Computed values

Calculations on Tl3AlTeI4 (P1) with r²SCAN+rVV10 yield a V/N of 38.7 Å3/atom.
With r²SCAN+rVV10, we obtain for ZnNiSb2F16 (P-1) a magnetization M of 0.00 μB per atom.
Calculations on Pd/Ir(111) at −0.8% strain with VASP (RPBE) yield a d-band center ε_d of -2.05 eV, an energy of the most favorable exchange with the second layer of 0.57 eV, an upward shift of OH from the scaling line of 0.06 eV and an oxygen reduction reaction (ORR) overpotential of 0.674 V.
With our DFT code (PBE, five facets), we obtain for CoAl (B2) at Al richness 0.35 a percentage of dominant facets of 70.5 %, a work function (mean) of 4.30 eV and a work function spread of 288 meV.